Calculated properties

monoclinic magnesium orthogermanate (C2/m, no. 12), cell parameters taken from Mg2SnO4 by r2SCAN (remark: doubtful: a control may not isolate what it is meant to, or may not be quite as described) → computed band gap 3.24 eV [expt.: Mg2GeO4 (spinel, Fd-3m): optical gap = 5.1 eV (film, spectroscopic ellipsometry)]
tetragonal MgAu8 (I4/mmm, no. 139) by MACE-MPA-0 (machine-learned potential) (remark: without LO-TO splitting) → highest optical phonon frequency at Γ 208 cm^-1
tetragonal Ta3MnFe2 (P4/mmm, no. 123) by AM05 → degree of spin polarisation around EF 61.77 %
monoclinic C2H6Br2SSe (P21/c, no. 14), at p = 1 GPa by r2SCAN+D3(BJ) (remark: without LO-TO splitting) → highest optical phonon frequency at Γ 3188 cm^-1
rhombohedral IrTeBr (R3m, no. 160) by HSE06 (remark: doubtful: it includes the strain energy of another functional's geometry) → enthalpy of formation -0.40 eV/atom
tetragonal Fe2Ru9Ag (P4/mmm, no. 123) by r2SCAN (remark: doubtful) → enthalpy of formation 0.31 eV/atom
tetragonal CrFe2Ni5 (I4/mmm, no. 139) by r2SCAN (remark: doubtful: it relaxed to a cell whose proportions differ from the given one's by over 8%) → bulk modulus 177 GPa
trigonal Ga7AlSe5S3 (P3m1, no. 156), at p = 3 GPa by DD-r2SCANH → computed direct band gap 2.508 eV
tetragonal SrCa4Mg (P4/mmm, no. 123) by WC → bulk modulus 22 GPa
rhombohedral Sc4CoCu2Ga (R-3m, no. 166), ε_biax = -2.4% in the (10-10) plane by PBEsol+DMFT → largest paramagnetic-state d-shell local moment at long times 0.102 μ_B, largest unscreened (instantaneous) d-shell local moment 1.419 μ_B, m*/m_band 1.043
triclinic Fe3AlInSi3 (P-1, no. 2) by evGW0@r2SCAN → computed direct band gap 0.849 eV
monoclinic KFeSe2 (C2/c, no. 15), ε_biax = +1.5% in the (001) plane by LDA → maximum spin magnetic moment on a single atom 2.764 μ_B [expt.: unstrained KFeSe2 (C2/c): ordered moment = 3 μB (for Fe, moment perpendicular to chain)]
tetragonal NpAu2Sn2 (I4/mmm, no. 139) by PBEsol (remark: not the ground state) → crystal density 12.62 g/cm^3, mean NN distance 2.845 Å, mean distance between the tin site and the 5 closest atoms 2.703 Å
Ti2Cu3Al (Cmmm) by BEEF-vdW → atomic volume 14.3 Å^3/atom
hexagonal MnCo3 (P-6m2, no. 187) by PET-OMat-S (machine-learned potential) → enthalpy of formation 0.04 eV/atom
monoclinic KNaNpCl6 (Cm, no. 8) by PBEsol → mean distance between the neptunium site and the 6 closest atoms 2.583 Å